Computed values

PBEsol run on CaGaSi in Pmmm, on the lattice of SrGaSi finished: density of electronic states g(E) within roughly 0.2 eV on either side of the Fermi level = 0.390 states/eV per atom, polarization-averaged intraband plasma energy = 4.142 eV, directionally averaged resistivity–mean free path product = 18.64 10⁻¹⁶ Ω m²
r2SCAN run on Y3GaSe2 in Immm, +1% biaxial strain in the (001) plane finished: density of electronic states g(E) within roughly 0.2 eV on either side of the Fermi level = 0.215 states/eV per atom, ΔE vs. the undeformed cell = 2.113 meV per atom, average in-plane stress (tensile positive) = 1.334 GPa
r2SCAN run on BaSr2La in P4/mmm, tetragonal finished: density of electronic states g(E) within roughly 0.2 eV on either side of the Fermi level = 1.318 states/eV per atom, mean magnitude of the group velocity on the Fermi surface = 1.873 10⁵ m/s, Voigt–Reuss–Hill shear modulus = 7.23 GPa, VRH-averaged elastic modulus E = 18.44 GPa, second-order elastic constant C11 = 23.15 GPa, second-order elastic constant C12 = 8.63 GPa
HSE06 run on FeRhCu4 in Amm2, orthorhombic finished: density of electronic states g(E) within roughly 0.2 eV on either side of the Fermi level = 0.326 states/eV per atom, spin polarisation near the Fermi level = -10.82 %, largest on-site spin moment = 3.446 μ_B